Simulation summary

1. atomic N on Me-amd-precovered (3.1 nm⁻²) Ru(0001), 1.59 nm² cell, Me-amd: N,N'-dimethylacetamidinate: rev-vdW-DF2 (remark: this method missed its lab check on clean surfaces; the clean surface's cell may differ in width) ΔΔE_ads vs. clean surface (positive = weaker binding) 0.11 eV